formula, system, functional, remark, result
cubic diamond (carbon), "Ge_C-Cᵢ pair, charge +1, spin 1/2, about C1 symmetry, nucleus: C with 3 C at 1.30 to 1.44 Å, part of the defect and with the most spin", DD-PBE0 on HSE06 geometries, -, A_iso(¹³C) 92.9 MHz; ¹³C anisotropic hyperfine parameter b (A∥ = a + 2b) 57.5 MHz; N↑ − N↓ in the atom's Voronoi cell 0.476 electrons
4H-carborundum, "Be_Si-Cl_C pair, 4H polytype, charge 0, spin 1/2, on the hexagonal site of C and the quasi-cubic site of Si, about C1 symmetry, nucleus: C with 4 Si at 1.83 to 1.90 Å, 1.83 Å from the atom with the most spin, the higher in isotropic coupling's size of 2 such", r2SCAN on HSE06 geometries, in a test radical the isotropic part was over 25% off the all-electron value, A_iso(¹³C) 29.4 MHz; ¹³C anisotropic hyperfine parameter b (A∥ = a + 2b) 2.19 MHz